Calculated properties

## TaPd₂Cu (space group Pmmn)
r²SCAN results
E_f: -0.32 eV per atom